1. ordered AlSb0.5As0.5 [P-4m2, no. 115], titanium interstitial (Ti_i), ordered phase of the alloy: r2SCAN+rVV10 distance between Ti and its nearest neighbor Al in the +2 charge state 2.76 Å, distance between Ti and its nearest neighbor Al in the +1 charge state 2.74 Å